Simulation summary

1. InGaZnO4 in P2/m, Hf on In's site next to a vacancy of Ga, Ga and Zn ordered in rows, charge -1, spin 1/2, on the In site with 6 O at a mean 2.19 Å, about C1 symmetry, nucleus: Ga with 5 O at 1.80 to 2.17 Å, 2.17 Å from the atom with the most spin: HSE06 (remark: the isotropic part lacks core polarization) isotropic hf interaction constant a of ⁶⁹Ga -46.2 MHz, Ga-69 dipolar hyperfine constant A_dip (A∥ = A_iso + 2A_dip) -0.84 MHz